First-principles data

HSE06 predicts that Ba2YRuO6 [Fm-3m] has a theoretical least direct gap of 2.38 eV.

HSE06 predicts that Mn2FeMoO6 [P1] has a theoretical least direct gap of 1.29 eV.